Simulation summary

We ran r²SCAN with HSE06 band edges on a H interstitial defect in La$_{2}$SiO$_{5}$ [C2/c, no. 15] (in the growth regime where the defect forms most readily) and found that its defect formation energy with E$_{F}$ halfway between the VBM and CBM is 0.69 eV.

When a K$_{2}$S$_{3}$(110) slab [Cmc2$_{1}$, no. 36] (K termination above S and S, from the bulk band edges) is calculated with HSE, the IP is 4.47 eV.

We ran r²SCAN with HSE06 band edges on O-site N in zircon-type ErPO$_{4}$ and found that its PL FWHM (300 K, electron capture, initial charge 0) is 0.76 eV.

When an Ag$_{2}$CuAsO$_{4}$(112) slab [P1, no. 1] (half a layer of O termination above Ag$_{2}$As, from the bulk band edges) is calculated with r²SCAN, the electron affinity χ is 4.94 eV.